Simulation summary

FeOCl (space group Pmmn) / r2SCAN (remark: not the ground state) / maximum local spin moment 3.810 Bohr magnetons
Ga4Se3S (space group Cm), sheet, 4 layers / rVV10 (remark: doubtful) / CBM depth below vacuum 4.46 eV
ordered In0.5Ga0.5Te (space group No. 123), neutral gallium-site vacancy, supercell size: 32 atoms / r2SCAN / DOS near EF (about ±0.4 eV) 0.382 states/eV per atom
magnesium monoxide (space group No. 225), substitutional fluorine impurity at the oxygen site, 6.25% F substitution / PBEsol / calculated max. energy gap near EF 4.081 eV / calculated HOMO-LUMO gap 0.000 eV [measured: undoped MgO (Fm-3m): band gap = 8.0 eV (probably optical gap)]
TaNbN (tantalum niobium nitride) (space group No. 157), neutral oxygen in an interstitial position, 27-atom host supercell, chemical potentials taken from the elemental phases / SevenNet-l3i5 (machine-learned potential) / E_form -2.39 eV
TeSe5 (space group P1), neutral Te vacancy, 30-atom cell / PBE / calculated max. energy gap near EF 0.466 eV / calculated HOMO-LUMO gap 0.076 eV
tungsten(IV) selenide, substitutional bromine impurity at the selenium site in a sheet, sublattice concentration 1/24 / PET-OMAD-S (machine-learned potential) / substitution energy 0.84 eV
PuNi3-type ThFe3 / SevenNet-0 (machine-learned potential) / single-crystal elastic constant C44 23.62 GPa / isotropic Poisson ratio (VRH) 0.392
PdPb2 (space group I4/mcm), (101) surface, 9.1 Å film / r2SCAN+SOC (remark: doubtful: it includes the strain energy of another functional's geometry) / γ_surf 0.52 J/m2
stannite copper cadmium tin selenide, neutral selenium on the copper site, 32-atom host supercell, chemical potentials taken from the elemental phases / vdW-DF-cx (remark: doubtful: it includes the strain energy of another functional's geometry) / E_form 1.29 eV
ordered Ge1.5Si1.5N4 (space group No. 5), substitutional boron impurity at the silicon site (site 2 of 2), sublattice concentration 1/6 / LDA / substitution energy 2.78 eV
MoSSe (space group Imm2), sheet, 2 layers / MACE-MPA-0+D3(BJ) (machine-learned potential) / energy of cleavage 0.54 J/m2